Simulation summary

Task: estimate the r²SCAN result for indium arsenate (InAsO4) (space group I4_1/amd, No. 141) (remark: without LO-TO splitting).
Answer: highest phonon wavenumber at q = 0 (without LO–TO splitting) 899 cm^-1